r2SCAN meta-GGA run on intermetallic CaPtIn₂ in Cmcm, No. 63 finished: ΔH_f = -0.83 eV per atom
r2SCAN meta-GGA run on intermetallic Fe₂Pt in I4/mmm, No. 139 finished: ΔH_f = -0.20 eV per atom